Calculated properties

At the r2SCAN+rVV10 level, the 180° DW on (100) in o-ZrO$_2$ (Pca21) (with the tetragonal pattern reversed and the polar layers in register, at +2% biaxial strain across the polar axis) shows a mean bond length of Zr (inside a domain) of 2.181 Å, a mean bond length of Zr (at the wall) of 2.190 Å and a mean bond length of Zr (at the moving wall's transition state) of 2.180 Å.
According to r2SCAN+rVV10, anatase-type TiO$_2$ with Zr occupying 3 of the Ti sites in 8 formula units (P2, one SQS, σ$_{ij}$ = 0) (remark: not checked against measurements) has a mean bond length of Zr of 2.072 Å, an effective coordination number of Zr of 6, a mean bond length of Ti of 1.956 Å and an effective coordination number of Ti of 5.8.
According to r2SCAN+rVV10, the 180° DW on (010) in o-Zr$_{0.875}$Ti$_{0.125}$O$_2$ (Pca21) (same tetragonal pattern on both sides, polar layers in registry, one random alloy configuration, 216-site supercell) has a mean bond length of Zr (inside a domain) of 2.158 Å, a mean bond length of Ti (inside a domain) of 2.075 Å, a mean bond length of Zr (at the wall) of 2.188 Å and a mean bond length of Ti (at the wall) of 2.018 Å.